Relaxed structures from a DFT study of a Ga vacancy near the interface of pseudomorphic Al0.5Ga0.5N on GaN(0001)

They can include metastable forms and reference structures, such as a clean host or a free molecule. Learned potentials proposed many of the starting structures, and made any amorphous part.

A periodic cell (Al40Ga119N160, charge +1), relaxed in r2SCAN:
319
Lattice="12.7344 0 0 0 11.0283 0 0 0 25.6158" pbc="T T T"
N 3.207 1.826 0.68
N 9.491 1.845 0.673
N 12.719 1.836 0.722
N 4.832 4.515 0.724
N 1.603 4.585 0.675
N 7.934 4.552 0.672
N 11.143 4.608 0.722
N 3.208 7.328 0.724
N 6.366 7.349 0.675
N 9.524 7.37 0.719
N 12.732 7.354 0.675
N 1.593 10.1 0.719
N 4.781 10.129 0.681
N 11.121 10.115 0.676
N 7.911 10.194 0.723
Ga 1.598 0.912 1.345
Ga 4.815 0.938 1.344
Ga 11.109 0.917 1.341
Ga 3.181 3.653 1.343
Ga 1.588 6.426 1.336
Ga 4.802 6.398 1.348
Ga 7.937 6.414 1.343
Ga 11.139 6.455 1.349
Ga 3.192 9.187 1.345
Ga 6.344 9.188 1.344
Ga 9.525 9.227 1.346
Ga 12.72 9.191 1.335
Ga 7.836 1.018 1.374
Ga 6.395 3.525 1.376
Ga 0.007 3.681 1.351
Ga 9.551 3.681 1.352
N 1.589 0.918 3.295
N 4.775 0.917 3.304
N 7.947 0.927 3.322
N 11.127 0.921 3.29
N 3.181 3.672 3.293
N 6.371 3.662 3.323
N 9.548 3.676 3.295
N 12.733 3.678 3.298
N 1.585 6.43 3.289
N 4.778 6.418 3.293
N 7.953 6.423 3.29
N 11.137 6.439 3.296
N 3.183 9.185 3.295
N 6.361 9.182 3.293
N 9.536 9.197 3.291
N 12.723 9.191 3.288
Ga 3.177 1.835 3.938
Ga 9.545 1.84 3.946
Ga 12.728 1.836 3.93
Ga 1.59 4.595 3.937
Ga 4.773 4.585 3.94
Ga 7.958 4.592 3.947
Ga 11.142 4.599 3.935
Ga 3.182 7.345 3.927
Ga 6.364 7.345 3.938
Ga 9.542 7.354 3.929
Ga 12.732 7.354 3.934
Ga 1.586 10.105 3.93
Ga 4.77 10.103 3.939
Ga 7.948 10.11 3.939
Ga 11.134 10.11 3.934
Ga 6.357 1.832 3.977
N 3.179 1.835 5.89
N 6.36 1.835 5.916
N 9.546 1.838 5.894
N 12.729 1.836 5.883
N 1.589 4.593 5.888
N 4.772 4.591 5.891
N 7.956 4.593 5.895
N 11.139 4.595 5.886
N 3.181 7.348 5.882
N 6.363 7.349 5.888
N 9.545 7.352 5.883
N 12.731 7.351 5.885
N 1.587 10.107 5.883
N 4.771 10.107 5.89
N 7.953 10.108 5.89
N 11.136 10.108 5.885
Ga 1.585 0.916 6.525
Ga 4.766 0.914 6.537
Ga 7.956 0.915 6.538
Ga 11.139 0.918 6.527
Ga 3.179 3.673 6.529
Ga 6.363 3.677 6.538
Ga 9.549 3.676 6.532
Ga 12.73 3.674 6.525
Ga 1.588 6.432 6.524
Ga 4.77 6.43 6.528
Ga 7.956 6.433 6.529
Ga 11.138 6.434 6.525
Ga 3.177 9.186 6.525
Ga 6.362 9.188 6.529
Ga 9.545 9.189 6.527
Ga 12.729 9.189 6.523
N 1.587 0.917 8.48
N 4.769 0.916 8.486
N 7.956 0.917 8.489
N 11.139 0.918 8.479
N 3.18 3.674 8.481
N 6.363 3.676 8.49
N 9.548 3.675 8.483
N 12.73 3.675 8.48
N 1.588 6.432 8.477
N 4.771 6.431 8.482
N 7.956 6.432 8.481
N 11.138 6.432 8.48
N 3.179 9.188 8.48
N 6.363 9.188 8.481
N 9.546 9.189 8.482
N 12.73 9.189 8.476
Ga 3.179 1.837 9.118
Ga 6.362 1.835 9.122
Ga 9.549 1.838 9.119
Ga 12.729 1.836 9.117
Ga 1.589 4.595 9.114
Ga 4.769 4.594 9.121
Ga 7.957 4.596 9.12
Ga 11.139 4.594 9.118
Ga 3.178 7.35 9.117
Ga 6.364 7.351 9.117
Ga 9.547 7.351 9.119
Ga 12.732 7.352 9.114
Ga 1.586 10.107 9.116
Ga 4.771 10.106 9.118
Ga 7.954 10.106 9.121
Ga 11.14 10.108 9.115
N 3.181 1.838 11.071
N 6.361 1.835 11.079
N 9.55 1.839 11.073
N 12.728 1.836 11.075
N 1.59 4.596 11.069
N 4.769 4.593 11.077
N 7.959 4.596 11.073
N 11.138 4.594 11.076
N 3.178 7.349 11.075
N -0.001 7.353 11.068
N 6.366 7.352 11.07
N 9.546 7.35 11.076
N 1.585 10.106 11.074
N 4.774 10.108 11.072
N 7.953 10.106 11.078
N 11.141 10.109 11.069
Ga 1.589 0.918 11.701
Ga 4.769 0.916 11.713
Ga 7.957 0.919 11.703
Ga 11.138 0.916 11.713
Ga 3.177 3.675 11.713
Ga 6.365 3.676 11.703
Ga 9.547 3.675 11.714
Ga 12.733 3.676 11.702
Ga 1.586 6.431 11.713
Ga 4.773 6.434 11.703
Ga 7.954 6.432 11.714
Ga 11.142 6.434 11.703
Ga 3.18 9.189 11.702
Ga 6.362 9.187 11.713
Ga 9.55 9.19 11.703
Ga 12.729 9.188 11.713
N 1.619 0.936 13.655
N 4.741 0.899 13.681
N 7.989 0.937 13.658
N 11.11 0.9 13.681
N 0.03 3.695 13.657
N 3.15 3.659 13.679
N 6.397 3.695 13.658
N 9.519 3.659 13.682
N 1.558 6.415 13.681
N 7.926 6.417 13.682
N 4.805 6.452 13.657
N 11.172 6.453 13.658
N 3.211 9.206 13.656
N 6.334 9.171 13.681
N 9.581 9.209 13.657
N 12.7 9.172 13.68
Ga -0.001 1.839 14.27
Al 3.179 1.839 14.255
Ga 6.366 1.838 14.268
Al 9.55 1.838 14.257
Al 1.59 4.596 14.26
Ga 4.773 4.596 14.269
Al 7.959 4.597 14.258
Ga 11.144 4.598 14.271
Al -0.001 7.353 14.261
Ga 3.182 7.351 14.272
Al 6.365 7.352 14.261
Ga 9.551 7.354 14.272
Ga 1.59 10.109 14.27
Al 4.772 10.106 14.257
Ga 7.958 10.108 14.27
Al 11.141 10.109 14.261
N 3.144 1.821 16.152
N 9.518 1.821 16.156
N 0.027 1.856 16.231
N 6.394 1.855 16.232
N 1.559 4.577 16.158
N 4.803 4.613 16.231
N 7.927 4.579 16.157
N 11.175 4.616 16.233
N 6.332 7.333 16.16
N 12.702 7.335 16.16
N 3.212 7.366 16.234
N 9.58 7.373 16.236
N 1.619 10.125 16.232
N 4.739 10.083 16.153
N 7.987 10.126 16.232
N 11.107 10.09 16.16
Al 1.592 0.92 16.791
Ga 4.756 0.909 16.779
Al 7.964 0.921 16.783
Ga 11.136 0.915 16.795
Al 0.006 3.679 16.793
Ga 3.175 3.671 16.796
Al 6.371 3.682 16.783
Ga 9.547 3.675 16.788
Ga 1.583 6.428 16.8
Al 4.778 6.434 16.796
Ga 7.951 6.433 16.796
Al 11.147 6.44 16.795
Al 3.183 9.189 16.793
Ga 6.357 9.186 16.797
Al 9.553 9.195 16.796
Ga 12.725 9.187 16.8
N 1.621 0.936 18.688
N 4.726 0.889 18.735
N 7.996 0.942 18.683
N 0.039 3.697 18.692
N 6.407 3.7 18.683
N 4.812 6.448 18.699
N 11.176 6.462 18.695
N 3.213 9.202 18.69
N 9.579 9.218 18.7
N 11.111 0.902 18.76
N 3.157 3.658 18.762
N 9.527 3.665 18.753
N 1.56 6.414 18.765
N 7.929 6.42 18.763
N 6.336 9.173 18.765
N 12.698 9.174 18.765
Ga 0.008 1.843 19.326
Al 3.173 1.83 19.32
Ga 6.35 1.83 19.263
Al 9.552 1.844 19.305
Al 1.592 4.593 19.327
Ga 4.788 4.594 19.323
Al 7.965 4.598 19.305
Ga 11.159 4.607 19.319
Ga 3.192 7.353 19.333
Al 6.362 7.351 19.328
Ga 9.558 7.364 19.329
Al 12.733 7.354 19.329
Ga 1.599 10.112 19.33
Al 4.762 10.102 19.321
Ga 7.96 10.122 19.324
Al 11.137 10.11 19.328
N 3.136 1.813 21.206
N 6.361 1.837 21.209
N 9.514 1.837 21.207
N 1.569 4.571 21.224
N 7.939 4.574 21.208
N 6.334 7.331 21.229
N 12.703 7.337 21.225
N 4.732 10.075 21.207
N 11.096 10.096 21.228
N 0.024 1.857 21.295
N 4.841 4.582 21.317
N 11.187 4.63 21.288
N 3.228 7.35 21.303
N 9.573 7.391 21.304
N 1.623 10.121 21.298
N 7.974 10.172 21.321
Ga 11.126 0.922 21.846
Al 7.926 0.991 21.756
Ga 3.181 3.649 21.85
Al 6.413 3.616 21.754
Ga 9.568 3.69 21.838
Ga 7.95 6.428 21.845
Al 1.594 0.918 21.863
Ga 4.749 0.901 21.881
Al 0.013 3.682 21.855
Ga 1.586 6.424 21.86
Al 4.793 6.41 21.864
Al 11.148 6.455 21.857
Al 3.19 9.181 21.865
Ga 6.34 9.193 21.851
Al 9.536 9.22 21.864
Ga 12.722 9.191 21.86
N 7.778 1.283 23.706
N 6.594 3.347 23.705
N 4.646 0.834 23.774
N 1.597 0.937 23.763
N 11.048 0.915 23.814
N 3.166 3.631 23.815
N 0.045 3.701 23.755
N 9.571 3.695 23.806
N 1.554 6.403 23.822
N 4.847 6.366 23.768
N 7.911 6.375 23.815
N 11.166 6.489 23.756
N 3.215 9.166 23.765
N 6.316 9.164 23.817
N 12.674 9.184 23.821
N 9.518 9.275 23.768
N 6.782 2.083 24.255
Al 3.198 1.801 24.389
Ga 12.728 1.844 24.388
Al 9.576 1.925 24.415
Ga 4.782 4.504 24.412
Al 1.602 4.585 24.395
Al 8.046 4.589 24.415
Ga 11.189 4.637 24.39
Ga 3.197 7.318 24.39
Al 6.362 7.33 24.399
Al -0.001 7.365 24.395
Ga 9.537 7.379 24.388
Ga 1.595 10.103 24.382
Al 4.754 10.125 24.39
Ga 7.874 10.147 24.414
Al 11.114 10.124 24.399

A periodic cell (Al40Ga119N160, charge +4, net moment 1 μB), relaxed in r2SCAN:
319
Lattice="12.7344 0 0 0 11.0283 0 0 0 25.6158" pbc="T T T"
N 3.169 1.841 0.658
N 9.552 1.859 0.656
N 12.728 1.852 0.693
N 1.602 4.582 0.662
N 4.787 4.564 0.7
N 7.979 4.601 0.657
N 11.149 4.602 0.707
N 0 7.35 0.66
N 3.181 7.327 0.696
N 6.368 7.354 0.668
N 9.558 7.36 0.692
N 1.589 10.106 0.703
N 4.769 10.084 0.661
N 7.935 10.129 0.701
N 11.134 10.118 0.663
Ga 11.189 0.907 1.348
Ga 1.572 6.416 1.337
Ga 11.162 6.44 1.349
Ga 12.725 9.175 1.334
Ga 4.455 0.73 1.438
Ga 1.536 0.904 1.35
Ga 0.01 3.688 1.352
Ga 3.158 3.669 1.364
Ga 9.581 3.696 1.371
Ga 4.766 6.472 1.353
Ga 7.978 6.49 1.35
Ga 3.134 9.138 1.351
Ga 6.347 9.177 1.366
Ga 9.595 9.168 1.351
Ga 8.255 0.777 1.46
Ga 6.397 4.007 1.462
N 1.592 0.918 3.286
N 4.771 0.913 3.277
N 7.961 0.923 3.296
N 11.134 0.92 3.283
N 0.002 3.676 3.291
N 3.182 3.673 3.292
N 6.376 3.674 3.296
N 9.553 3.678 3.295
N 1.588 6.43 3.281
N 4.779 6.423 3.286
N 7.957 6.427 3.284
N 11.142 6.438 3.289
N 3.184 9.187 3.286
N 6.364 9.183 3.293
N 9.543 9.196 3.284
N 12.727 9.191 3.28
Ga 6.361 1.833 3.944
Ga 0 7.356 3.948
Ga 1.582 10.104 3.948
Ga 12.733 1.843 3.953
Ga 3.154 1.853 3.973
Ga 9.58 1.859 3.982
Ga 1.582 4.602 3.955
Ga 4.745 4.602 3.974
Ga 7.994 4.608 3.983
Ga 11.158 4.607 3.953
Ga 3.173 7.343 3.95
Ga 6.366 7.339 3.961
Ga 9.558 7.352 3.953
Ga 4.772 10.073 3.974
Ga 7.954 10.077 3.974
Ga 11.146 10.107 3.953
N 3.183 1.835 5.892
N 6.364 1.836 5.867
N 9.548 1.838 5.898
N 12.732 1.836 5.887
N 1.592 4.593 5.888
N 4.776 4.591 5.893
N 7.959 4.594 5.898
N 11.142 4.595 5.888
N 3.184 7.349 5.884
N 6.366 7.35 5.89
N -0.001 7.351 5.885
N 9.548 7.353 5.886
N 1.59 10.107 5.883
N 4.774 10.108 5.893
N 7.956 10.11 5.893
N 11.139 10.109 5.886
Ga 1.585 0.913 6.548
Ga 4.773 0.917 6.549
Ga -0.001 3.675 6.547
Ga 1.588 6.433 6.544
Ga 11.143 6.434 6.545
Ga 3.175 9.185 6.548
Ga 12.732 9.187 6.543
Ga 7.956 0.918 6.551
Ga 11.146 0.914 6.55
Ga 3.177 3.676 6.553
Ga 6.366 3.673 6.551
Ga 9.557 3.679 6.557
Ga 4.772 6.435 6.552
Ga 7.959 6.438 6.553
Ga 6.365 9.186 6.554
Ga 9.554 9.188 6.551
N 1.589 0.917 8.486
N 4.775 0.918 8.482
N 7.954 0.918 8.485
N 11.14 0.918 8.485
N 3.182 3.674 8.486
N 6.365 3.672 8.485
N 9.549 3.675 8.489
N 12.732 3.675 8.486
N 1.59 6.432 8.482
N 4.774 6.431 8.488
N 7.957 6.432 8.487
N 11.14 6.432 8.485
N 3.181 9.188 8.485
N 6.365 9.188 8.486
N 9.547 9.189 8.487
N 12.732 9.189 8.481
Ga 3.182 1.836 9.133
Ga 6.364 1.835 9.14
Ga 9.55 1.837 9.134
Ga 12.731 1.837 9.135
Ga 1.59 4.596 9.132
Ga 4.772 4.592 9.137
Ga 7.958 4.594 9.135
Ga 11.142 4.595 9.136
Ga 3.179 7.349 9.135
Ga -0.001 7.352 9.131
Ga 6.366 7.35 9.136
Ga 9.549 7.35 9.137
Ga 1.587 10.106 9.134
Ga 4.773 10.108 9.133
Ga 7.956 10.107 9.137
Ga 11.143 10.108 9.133
N 3.184 1.837 11.077
N 6.362 1.835 11.085
N 9.55 1.837 11.078
N 12.729 1.835 11.082
N 1.592 4.595 11.076
N 4.772 4.592 11.083
N 7.958 4.595 11.079
N 11.138 4.593 11.083
N 3.179 7.349 11.082
N 9.546 7.35 11.083
N 0 7.352 11.075
N 6.367 7.352 11.079
N 1.587 10.106 11.081
N 4.775 10.109 11.077
N 7.954 10.107 11.083
N 11.142 10.109 11.076
Ga 1.59 0.917 11.712
Ga 4.77 0.916 11.725
Ga 7.958 0.918 11.716
Ga 11.138 0.916 11.723
Ga -0.001 3.676 11.713
Ga 3.179 3.674 11.723
Ga 6.366 3.676 11.716
Ga 9.547 3.674 11.724
Ga 1.587 6.431 11.723
Ga 4.774 6.432 11.714
Ga 7.955 6.431 11.726
Ga 11.142 6.433 11.713
Ga 3.182 9.188 11.713
Ga 6.363 9.187 11.724
Ga 9.55 9.19 11.714
Ga 12.73 9.187 11.723
N 1.62 0.935 13.663
N 4.742 0.899 13.691
N 7.988 0.936 13.668
N 11.109 0.899 13.687
N 0.03 3.693 13.664
N 3.151 3.657 13.687
N 6.397 3.693 13.668
N 9.518 3.658 13.689
N 1.559 6.414 13.687
N 4.805 6.45 13.665
N 7.926 6.415 13.69
N 11.172 6.452 13.665
N 3.212 9.205 13.664
N 6.334 9.17 13.689
N 9.579 9.208 13.665
N 12.7 9.171 13.687
Al 3.179 1.838 14.259
Ga 6.366 1.837 14.274
Al 9.55 1.838 14.262
Ga 12.733 1.838 14.271
Al 1.59 4.594 14.262
Ga 4.774 4.595 14.273
Al 7.959 4.595 14.263
Ga 11.143 4.596 14.272
Ga 3.182 7.35 14.274
Al -0.001 7.351 14.263
Al 6.365 7.35 14.265
Ga 9.55 7.353 14.274
Ga 1.59 10.108 14.271
Al 4.772 10.104 14.261
Ga 7.958 10.107 14.273
Al 11.14 10.108 14.263
N 3.143 1.819 16.161
N 9.517 1.819 16.164
N 0.025 1.854 16.236
N 6.392 1.853 16.245
N 1.559 4.574 16.164
N 4.803 4.611 16.24
N 7.926 4.578 16.166
N 11.173 4.614 16.238
N 6.332 7.331 16.169
N 12.701 7.332 16.164
N 3.212 7.363 16.24
N 9.578 7.371 16.242
N 1.618 10.123 16.237
N 4.739 10.082 16.163
N 7.985 10.125 16.241
N 11.105 10.089 16.166
Al 1.589 0.917 16.783
Ga 4.755 0.907 16.771
Al 7.964 0.919 16.779
Ga 11.135 0.913 16.786
Al 0.004 3.677 16.785
Ga 3.175 3.672 16.786
Al 6.37 3.682 16.78
Ga 9.547 3.674 16.782
Ga 1.582 6.427 16.79
Al 4.777 6.432 16.791
Ga 7.952 6.431 16.79
Al 11.146 6.438 16.787
Al 3.18 9.185 16.785
Ga 6.358 9.184 16.788
Al 9.551 9.193 16.791
Ga 12.724 9.184 16.789
N 1.616 0.934 18.688
N 4.724 0.887 18.746
N 7.994 0.94 18.694
N 0.037 3.696 18.692
N 6.405 3.698 18.695
N 4.811 6.445 18.705
N 11.174 6.46 18.695
N 3.21 9.198 18.692
N 9.575 9.216 18.704
N 11.107 0.901 18.763
N 3.157 3.657 18.768
N 9.525 3.663 18.759
N 1.558 6.412 18.765
N 7.928 6.418 18.769
N 6.336 9.171 18.772
N 12.696 9.172 18.763
Ga 6.349 1.828 19.233
Ga 0.003 1.842 19.302
Al 3.165 1.831 19.294
Al 9.554 1.845 19.291
Al 1.589 4.592 19.309
Ga 4.784 4.593 19.304
Al 7.967 4.598 19.292
Ga 11.158 4.606 19.299
Ga 3.186 7.347 19.311
Al 6.363 7.348 19.312
Ga 9.558 7.361 19.309
Al 12.731 7.352 19.31
Ga 1.592 10.107 19.305
Al 4.759 10.094 19.296
Ga 7.96 10.118 19.304
Al 11.137 10.108 19.31
N 3.129 1.811 21.203
N 6.351 1.831 21.216
N 9.511 1.837 21.212
N 1.568 4.568 21.218
N 7.939 4.572 21.214
N 6.333 7.331 21.227
N 12.702 7.335 21.216
N 4.727 10.069 21.205
N 11.096 10.093 21.221
N 0.019 1.856 21.287
N 4.842 4.577 21.332
N 11.186 4.628 21.283
N 3.224 7.345 21.297
N 9.573 7.389 21.3
N 1.618 10.118 21.287
N 7.971 10.173 21.336
Al 7.927 0.99 21.721
Al 6.415 3.617 21.721
Al 1.578 0.909 21.825
Ga 4.742 0.897 21.774
Ga 11.129 0.915 21.811
Al 0.009 3.68 21.828
Ga 3.174 3.655 21.817
Ga 9.574 3.692 21.809
Ga 1.58 6.421 21.829
Al 4.79 6.414 21.837
Ga 7.953 6.433 21.814
Al 11.149 6.451 21.83
Al 3.174 9.17 21.828
Ga 6.342 9.187 21.819
Al 9.542 9.216 21.836
Ga 12.719 9.184 21.83
N 4.506 0.753 23.716
N 1.587 0.926 23.739
N 7.757 1.303 23.723
N 6.601 3.321 23.723
N 0.043 3.696 23.74
N 11.171 6.48 23.741
N 3.198 9.164 23.742
N 11.059 0.906 23.798
N 3.158 3.635 23.808
N 9.565 3.69 23.803
N 1.548 6.4 23.806
N 4.84 6.384 23.757
N 7.915 6.389 23.804
N 6.317 9.16 23.813
N 12.674 9.177 23.808
N 9.535 9.265 23.755
N 6.92 2.162 24.318
Al 3.111 1.835 24.374
Ga 12.72 1.849 24.351
Al 9.629 1.931 24.395
Al 1.585 4.593 24.377
Ga 4.733 4.555 24.388
Al 8.081 4.63 24.395
Ga 11.197 4.638 24.369
Ga 3.173 7.312 24.355
Al 6.365 7.323 24.382
Ga 9.558 7.372 24.353
Al 12.732 7.362 24.374
Al 4.738 10.033 24.377
Ga 1.575 10.094 24.358
Ga 7.901 10.077 24.389
Al 11.127 10.118 24.377

A periodic cell (Al40Ga119N160, charge +4, net moment 1 μB), relaxed in HSE06:
319
Lattice="12.7344 0 0 0 11.0283 0 0 0 25.6158" pbc="T T T"
N 6.849 1.914 0.204
N 0.02 1.841 0.705
N 3.186 1.836 0.661
N 9.629 1.84 0.688
N 1.61 4.578 0.658
N 4.79 4.566 0.679
N 8.008 4.614 0.674
N 11.168 4.596 0.709
N 0.013 7.341 0.666
N 3.199 7.318 0.7
N 6.375 7.337 0.674
N 9.573 7.34 0.708
N 1.608 10.099 0.711
N 4.787 10.073 0.668
N 7.983 10.052 0.743
N 11.156 10.101 0.676
Ga 8.13 0.823 1.348
Ga 6.413 3.731 1.268
Ga 1.585 6.412 1.344
Ga 0.005 9.169 1.345
Ga 4.491 0.73 1.43
Ga 1.555 0.897 1.363
Ga 11.196 0.893 1.364
Ga 0.021 3.672 1.364
Ga 3.162 3.655 1.373
Ga 9.612 3.661 1.385
Ga 4.797 6.45 1.375
Ga 11.172 6.431 1.363
Ga 7.976 6.47 1.376
Ga 3.157 9.132 1.364
Ga 6.377 9.161 1.376
Ga 9.603 9.16 1.377
N 6.383 3.633 3.193
N 1.607 0.907 3.296
N 4.78 0.898 3.273
N 7.968 0.907 3.252
N 11.157 0.903 3.299
N 0.015 3.665 3.299
N 3.192 3.661 3.291
N 9.566 3.663 3.301
N 1.6 6.418 3.286
N 4.791 6.41 3.295
N 7.966 6.418 3.298
N 11.155 6.423 3.299
N 0.011 9.177 3.289
N 3.197 9.172 3.295
N 6.373 9.169 3.303
N 9.566 9.176 3.308
Ga 6.388 1.821 3.922
Ga 4.791 4.57 3.932
Ga 7.972 4.576 3.935
Ga 0.009 1.829 3.961
Ga 3.173 1.837 3.973
Ga 9.572 1.825 3.954
Ga 1.596 4.591 3.96
Ga 11.162 4.591 3.961
Ga 0.011 7.343 3.954
Ga 3.187 7.328 3.956
Ga 6.379 7.332 3.969
Ga 9.568 7.337 3.964
Ga 1.597 10.091 3.955
Ga 4.787 10.066 3.975
Ga 7.972 10.087 3.952
Ga 11.16 10.093 3.962
N 0.007 1.827 5.897
N 3.192 1.826 5.895
N 6.372 1.826 5.857
N 9.553 1.824 5.886
N 1.601 4.584 5.895
N 4.79 4.576 5.869
N 7.957 4.577 5.872
N 11.149 4.584 5.896
N 0.007 7.341 5.894
N 3.192 7.338 5.891
N 6.373 7.34 5.898
N 9.555 7.339 5.898
N 1.6 10.098 5.893
N 4.782 10.099 5.897
N 7.963 10.101 5.886
N 11.149 10.098 5.898
Ga 4.785 0.91 6.544
Ga 7.963 0.908 6.541
Ga 11.148 0.907 6.546
Ga 0.006 3.666 6.55
Ga 3.193 3.669 6.544
Ga 6.373 3.66 6.54
Ga 9.554 3.665 6.538
Ga 1.597 6.423 6.547
Ga 4.782 6.416 6.543
Ga 7.965 6.417 6.543
Ga 11.149 6.423 6.549
Ga 0.006 9.178 6.547
Ga 3.186 9.176 6.55
Ga 6.376 9.178 6.55
Ga 9.556 9.179 6.547
Ga 1.595 0.905 6.55
N 1.595 0.912 8.493
N 4.78 0.913 8.484
N 7.956 0.913 8.485
N 11.141 0.913 8.488
N 0.001 3.669 8.493
N 3.188 3.669 8.486
N 6.368 3.665 8.484
N 9.549 3.669 8.483
N 1.594 6.426 8.49
N 4.777 6.421 8.488
N 7.959 6.421 8.486
N 11.143 6.426 8.493
N 0.002 9.183 8.489
N 3.186 9.181 8.492
N 6.369 9.181 8.49
N 9.549 9.183 8.491
Ga 3.187 1.832 9.132
Ga 6.367 1.831 9.137
Ga 9.55 1.833 9.13
Ga 12.733 1.83 9.133
Ga 1.595 4.589 9.131
Ga 4.777 4.585 9.136
Ga 7.96 4.586 9.132
Ga 11.14 4.587 9.133
Ga 0.002 7.346 9.131
Ga 3.185 7.342 9.134
Ga 6.37 7.342 9.131
Ga 9.548 7.343 9.133
Ga 1.591 10.101 9.134
Ga 4.778 10.103 9.131
Ga 7.959 10.103 9.134
Ga 11.144 10.103 9.129
N 3.185 1.837 11.084
N 6.361 1.836 11.092
N 9.546 1.837 11.084
N 12.727 1.833 11.085
N 1.593 4.592 11.083
N 4.773 4.589 11.091
N 7.955 4.592 11.085
N 11.133 4.589 11.088
N 3.181 7.346 11.088
N 6.366 7.348 11.085
N 9.542 7.347 11.088
N 12.733 7.35 11.081
N 1.586 10.104 11.086
N 4.775 10.11 11.082
N 7.953 10.108 11.088
N 11.14 10.107 11.079
Ga 1.589 0.917 11.709
Ga 4.771 0.916 11.727
Ga 7.955 0.919 11.718
Ga 11.135 0.914 11.72
Ga 3.179 3.673 11.726
Ga 6.366 3.674 11.722
Ga 9.542 3.673 11.728
Ga 12.731 3.674 11.709
Ga 1.585 6.43 11.72
Ga 4.774 6.429 11.717
Ga 7.953 6.426 11.729
Ga 11.14 6.432 11.71
Ga 3.182 9.189 11.709
Ga 6.362 9.186 11.721
Ga 9.549 9.189 11.71
Ga 12.727 9.186 11.721
N 1.613 0.938 13.665
N 4.742 0.905 13.703
N 7.977 0.941 13.68
N 11.102 0.903 13.69
N 0.021 3.695 13.665
N 3.15 3.663 13.701
N 6.391 3.695 13.686
N 9.508 3.662 13.703
N 1.552 6.418 13.688
N 4.799 6.447 13.68
N 7.922 6.412 13.705
N 11.165 6.453 13.667
N 3.207 9.21 13.666
N 6.33 9.173 13.691
N 9.573 9.21 13.667
N 12.694 9.175 13.69
Al 3.171 1.837 14.258
Ga 6.362 1.845 14.291
Al 9.544 1.839 14.263
Ga 12.726 1.841 14.27
Al 1.579 4.599 14.255
Ga 4.774 4.596 14.289
Al 7.947 4.595 14.284
Ga 11.138 4.601 14.271
Ga 3.174 7.356 14.268
Al 6.36 7.356 14.263
Ga 9.548 7.358 14.273
Al 12.724 7.355 14.259
Ga 1.584 10.112 14.269
Al 4.767 10.106 14.259
Ga 7.954 10.11 14.272
Al 11.133 10.112 14.263
N 3.133 1.821 16.163
N 9.51 1.824 16.168
N 0.012 1.86 16.239
N 1.543 4.584 16.159
N 7.908 4.577 16.213
N 11.159 4.621 16.24
N 6.327 7.346 16.169
N 12.69 7.34 16.164
N 3.197 7.374 16.236
N 9.571 7.38 16.243
N 1.606 10.13 16.236
N 4.733 10.089 16.166
N 7.977 10.131 16.242
N 11.097 10.098 16.169
N 6.383 1.868 16.287
N 4.8 4.613 16.285
Al 1.574 0.922 16.78
Ga 4.738 0.908 16.771
Al 7.965 0.92 16.781
Ga 11.124 0.918 16.794
Ga 3.144 3.671 16.767
Al 6.36 3.685 16.834
Ga 9.548 3.669 16.785
Al 12.724 3.683 16.78
Ga 1.568 6.436 16.783
Al 11.137 6.445 16.786
Al 4.767 6.46 16.775
Ga 7.945 6.453 16.783
Al 3.17 9.197 16.78
Ga 6.352 9.197 16.792
Al 9.545 9.203 16.793
Ga 12.713 9.191 16.787
N 1.6 0.943 18.686
N 7.995 0.935 18.694
N 0.016 3.701 18.688
N 3.111 3.66 18.745
N 4.793 6.492 18.686
N 11.162 6.465 18.696
N 3.194 9.217 18.688
N 9.568 9.229 18.708
N 4.706 0.889 18.752
N 11.09 0.912 18.774
N 9.527 3.658 18.766
N 1.544 6.424 18.759
N 7.924 6.448 18.762
N 6.331 9.19 18.776
N 12.685 9.182 18.762
N 6.383 3.703 18.875
Ga 6.353 1.741 19.241
Ga 4.669 4.664 19.235
Al 3.143 1.837 19.293
Al 9.535 1.84 19.33
Ga 12.723 1.85 19.305
Al 1.552 4.605 19.302
Ga 11.154 4.616 19.306
Al 8.025 4.651 19.267
Ga 3.158 7.379 19.305
Al 6.355 7.371 19.312
Ga 9.561 7.384 19.315
Al 12.716 7.364 19.31
Ga 1.577 10.122 19.306
Al 4.745 10.094 19.305
Ga 7.961 10.122 19.337
Al 11.128 10.118 19.318
Al 6.34 3.69 21.123
N 3.12 1.83 21.199
N 1.539 4.585 21.208
N 7.939 4.603 21.205
N 6.325 7.346 21.225
N 12.688 7.345 21.215
N 4.725 10.089 21.21
N 11.092 10.103 21.224
N 9.474 1.831 21.259
N 0.006 1.865 21.284
N 6.355 1.852 21.271
N 4.765 4.634 21.263
N 11.161 4.631 21.287
N 3.201 7.375 21.286
N 9.566 7.4 21.3
N 1.607 10.135 21.285
N 7.964 10.187 21.351
Al 1.568 0.924 21.829
Ga 4.729 0.918 21.786
Ga 11.121 0.919 21.832
Ga 3.143 3.672 21.796
Ga 9.549 3.688 21.822
Al 12.724 3.685 21.825
Ga 1.564 6.437 21.825
Al 4.768 6.452 21.814
Ga 7.944 6.454 21.821
Al 11.139 6.458 21.836
Al 3.166 9.198 21.829
Ga 6.34 9.203 21.842
Ga 12.711 9.195 21.837
Al 7.904 0.987 21.877
Al 9.54 9.228 21.852
N 4.496 0.758 23.723
N 1.597 0.939 23.739
N 0.031 3.688 23.733
N 4.815 6.452 23.734
N 11.173 6.474 23.746
N 3.197 9.199 23.74
N 11.095 0.903 23.805
N 3.115 3.65 23.785
N 9.562 3.669 23.804
N 1.548 6.408 23.803
N 7.932 6.426 23.802
N 6.33 9.164 23.824
N 12.688 9.178 23.809
N 9.56 9.265 23.76
N 7.882 1.071 23.933
Al 3.106 1.847 24.389
Ga 12.728 1.841 24.372
Al 9.647 1.888 24.435
Al 1.533 4.601 24.38
Ga 11.219 4.633 24.381
Al 6.371 7.344 24.401
Ga 3.137 7.38 24.37
Ga 9.594 7.421 24.381
Al 12.731 7.367 24.386
Al 4.755 10.033 24.393
Ga 1.576 10.114 24.372
Ga 7.934 10.077 24.442
Al 11.144 10.12 24.396
Ga 4.448 4.769 24.462
Al 8.313 4.786 24.505
N 7.029 1.984 24.581
